First-principles data

According to N12, NiCo4Pd (P2/m) has a density of states within about 0.2 eV of the Fermi level of 0.929 states/eV per atom, a spin polarisation near the Fermi level of -69.74 % and a largest spin moment on one atom of 1.645 μB.